Within r²SCAN+rVV10, Zr2NbTaN4 (space group Pmm2) is found to have an atomic volume of 11 Å3/atom. L11 AgPd (space group R-3m) was studied in HISS, where its atomic volume equals 16 Å3/atom. O5SSc2Sr3 (space group P4/mmm) (biaxially strained by +2.25% in the (001) plane, cell otherwise fixed) was studied in AM05, where its computed Eg^dir equals 3.256 eV. Within DFT (r2SCAN), Al3Mo2 (space group Fdd2) is found to have a computed E_gap of 0.0 eV. Within PET-MAD-S 1.6 (machine-learned potential), Ag4Cd (space group Immm) (with the lattice vectors of Ag4Zn) (remark: without LO-TO splitting) is found to have a maximum zone-center phonon frequency (no LO-TO splitting) of 172 cm^-1. MgYIr2In2 (space group P-3m1) was studied in hybrid DFT (HSE06), where its compression modulus equals 104 GPa. AgLuOS (space group Cmme) (with the lattice vectors of LuAuOS) was studied in r²SCAN+D3(BJ), where its computed E_gap equals 1.6 eV. Within MS0, AgInMn2Te4 (space group I-42m) ((001) biaxial strain, ε = -0.75%) is found to have a magnetization M of 0.0 μB per atom. Within DFT (r2SCAN), MgCd3Hg2S6 (space group P3m1) is found to have an electron effective mass of 0.13 m_e. Within MACE-MPA-0 (machine-learned potential), O2PbTi2 (space group I4/mmm) is found to have an atomic volume of 14 Å3/atom. SSe3SnZn2 (space group Cm) was studied in DFT-PBEsol, where its enthalpy of formation equals -0.5 eV atom⁻¹. RbAuS2 (space group P4/mbm) was studied in BEEF-vdW, where its atomic volume equals 29 Å3/atom. Within PBEsol+U, Cd2HgS4Zn (space group R3m) is found to have a computed E_gap of 0.5 eV. AlMnRu2 (space group R-3m) was studied in hybrid DFT (HSE06), where its enthalpy of formation equals -0.5 eV atom⁻¹. Within r²SCAN+SOC, CMoNNb (space group P-6m2) is found to have an average DOS within approximately ±0.2 eV of the Fermi level of 0.316 states/eV per atom. Within DFT (r2SCAN), BInPSb (space group R3m) (uniaxial ε_[0001] = -1.5%, ε⊥ = 0) is found to have a computed Eg^dir of 0.784 eV. AlAuGa4Sb6 (space group P3m1) was studied in HISS+SOC, where its computed E_gap equals 0.0 eV. InN6Sc4Y (space group C2/m) was studied in PET-OMat-S (machine-learned potential) (remark: without LO-TO splitting), where its maximum zone-center phonon frequency (no LO-TO splitting) equals 592 cm^-1. Al2La2S3Se (space group Pm) was studied in DFT-PBEsol, where its compression modulus equals 69 GPa. AgCuHgSiTe4 (space group I-4) was studied in DFT-PBEsol, where its Hill-averaged shear modulus GH equals 18.28 GPa, its isotropic Young's modulus in the Voigt–Reuss–Hill (VRH) scheme equals 49.11 GPa, its maximum zone-centre phonon frequency ω_max of the modelled cell equals 340.0 cm^-1, its ΔE_mix vs. I-42m Cu2HgSiTe4 and I-42m Ag2HgSiTe4 equals -0.460 meV atom⁻¹, its Voigt-Reuss-Hill Poisson ratio ν_VRH equals 0.344 and its polycrystalline longitudinal sound velocity equals 3.423 km s⁻¹. Within PET-MAD-S 1.6+D3(BJ) (machine-learned potential), At4Cl3FMg4 (space group I-42m) is found to have an atomic volume of 27 Å3/atom. Fr2I6InLu (space group Fm-3m) was studied in r²SCAN+D4, where its computed E_gap equals 2.7 eV. InN6ScW2 (space group Pm) ((100) biaxial strain, ε = -2%) was studied in HSEsol, where its wavenumber of the lowest-lying optical phonon at the Brillouin zone centre (negative if imaginary) equals 58.09 cm^-1. Within DFT-PBEsol, Cu3GeN (space group Pm-3m) (remark: without LO-TO splitting) is found to have a maximum zone-center phonon frequency (no LO-TO splitting) of 479 cm^-1.